With MS-PBEl, we obtain for Sc2Ti2SiGe (Imma) a density of states N(E) averaged over approximately EF ± 0.4 eV of 0.815 states/eV per atom.
Calculations on Sn incorporated on the In sublattice (Sn(In)) in AuCuIn (I4mm) (20% Sn) with DFT (PBEsol) yield a density of states N(E) averaged over approximately EF ± 0.4 eV of 0.294 states/eV per atom.
Calculations on a neutral Rh antisite on the Ag site (Rh(Ag)) in Rh2AgGa2 (P4/mbm) (30-atom cell) with vdW-DF3-opt1 yield a density of states N(E) averaged over approximately EF ± 0.4 eV of 0.447 states/eV per atom.
Calculations on Rh3Ga2Al2 (R-3m) with HSE12s+SOC yield a density of states N(E) averaged over approximately EF ± 0.4 eV of 0.347 states/eV per atom.
Calculations on Sc3Si5 (P-62m) with OFR2 yield a density of states N(E) averaged over approximately EF ± 0.4 eV of 0.360 states/eV per atom.
Calculations on Cd incorporated on the Mg sublattice (Cd(Mg)) in CaMg2Au2 (I4/mmm) (1 in 10) with HSE06 hybrid DFT yield a density of states N(E) averaged over approximately EF ± 0.4 eV of 0.367 states/eV per atom.
With HISS, we obtain for AsP (P21/m) a density of states N(E) averaged over approximately EF ± 0.4 eV of 0.080 states/eV per atom.
With r2SCAN meta-GGA, we obtain for Hf2CoNi3Si4 (P-4m2) a density of states N(E) averaged over approximately EF ± 0.4 eV of 0.464 states/eV per atom, a spin polarization near EF of 4.53 % and a largest local spin magnetic moment μ_spin of 0.897 Bohr magnetons.
With r²SCAN+rVV10, we obtain for Ni incorporated on the Cu sublattice (Ni(Cu)) in YCuBC (P4/nmm) (1 in 8) a density of states N(E) averaged over approximately EF ± 0.4 eV of 0.284 states/eV per atom.
With r²SCAN+D3(BJ), we obtain for a neutral La vacancy (next to 3 N and 3 O) in La6CN2O3 (C2/m) (36-atom cell) a density of states N(E) averaged over approximately EF ± 0.4 eV of 0.193 states/eV per atom.
Calculations on LaYAuSi3 (Fmmm) with HSE06 hybrid DFT yield a density of states N(E) averaged over approximately EF ± 0.4 eV of 0.273 states/eV per atom.
With r2SCAN meta-GGA, we obtain for vanadium incorporated on the W sublattice in TaWMo3 (I4mm) (1 in 5) a density of states N(E) averaged over approximately EF ± 0.4 eV of 0.409 states/eV per atom.
Calculations on Zn incorporated on the Mg sublattice (Zn(Mg)) in MgCoAs (Pnma) (1 in 8) with DFT (PBEsol) yield a density of states N(E) averaged over approximately EF ± 0.4 eV of 0.590 states/eV per atom, a spin polarization near EF of 2.86 %, a total spin moment per cell of 1.426 Bohr magnetons and a largest local spin magnetic moment μ_spin of 0.194 Bohr magnetons.
Calculations on Nb incorporated on the Si sublattice (Nb(Si)) in Hf3Si2 (P4/mbm) (1 in 12) with HSE06 hybrid DFT yield a density of states N(E) averaged over approximately EF ± 0.4 eV of 0.461 states/eV per atom.
With BEEF-vdW, we obtain for Au incorporated on the Ni sublattice (Au(Ni)) in WRu2Ni (P4/mmm) (1 in 8) a density of states N(E) averaged over approximately EF ± 0.4 eV of 0.754 states/eV per atom.
Calculations on Pd incorporated on the Ni sublattice (Pd(Ni)) (site 9 of 9) in Mn2Fe2Co3Ni9 (Pmm2) (11.1% Pd) with HSE06 hybrid DFT yield a density of states N(E) averaged over approximately EF ± 0.4 eV of 0.319 states/eV per atom, a spin polarization near EF of -25.83 %, a total spin moment per cell of 25.55 Bohr magnetons and a largest local spin magnetic moment μ_spin of 3.868 Bohr magnetons.
Calculations on a neutral H interstitial in Mn2CuGe (P4/mmm) (32-atom cell) with r²SCAN+rVV10 yield a density of states N(E) averaged over approximately EF ± 0.4 eV of 0.568 states/eV per atom, a spin polarization near EF of -30.31 %, a total spin moment per cell of 48.67 Bohr magnetons and a largest local spin magnetic moment μ_spin of 3.212 Bohr magnetons.
Calculations on SrZrCu10 (Pmmm) with r2SCAN meta-GGA yield a density of states N(E) averaged over approximately EF ± 0.4 eV of 0.520 states/eV per atom.
With DFT-LDA, we obtain for Si incorporated on the Ge sublattice (Si(Ge)) in Ti5Ge3 (P63/mcm) (1 in 12) a density of states N(E) averaged over approximately EF ± 0.4 eV of 0.763 states/eV per atom.
Calculations on Li2Tl (Cmcm) with r²SCAN-L yield a density of states N(E) averaged over approximately EF ± 0.4 eV of 0.296 states/eV per atom.
Calculations on La4Ni3O8 (I4/mmm) with AM05 (remark: doubtful) yield a density of states N(E) averaged over approximately EF ± 0.4 eV of 0.538 states/eV per atom.
Calculations on As substituting for Si in SrCu3Si2 (P63/mmc) (1 in 12) with HISS yield a density of states N(E) averaged over approximately EF ± 0.4 eV of 0.315 states/eV per atom.
With v2-sregTM, we obtain for a neutral Ba vacancy in Ba2AgGa4Ge3 (P-4m2) (30-atom cell) a density of states N(E) averaged over approximately EF ± 0.4 eV of 0.355 states/eV per atom.
Calculations on Ir incorporated on the In sublattice (Ir(In)) (site 2 of 2) in In3Te4 (R-3m) (1 in 12) with rVV10 yield a density of states N(E) averaged over approximately EF ± 0.4 eV of 0.340 states/eV per atom.